An O atom (bonded to 2 In and 2 Zn; 3.10 Å from the defect) at interstitial H (charge -1; as H on metal; nearest metals In at 1.8 Å, In at 1.9 Å, Zn at 2.8 Å, Zn at 3.0 Å and Zn at 3.3 Å) in low-density amorphous structure of InGaZnO4 at 5.24 grams per cubic centimetre was studied in LAK on r2SCAN geometries (remark: such values missed their lab check; a learned potential made the glass; usually not the lowest form at this charge; includes a lasting rearrangement of the glass), where its electric quadrupole coupling constant C_Q of the O-17 nucleus equals -3.00 MHz.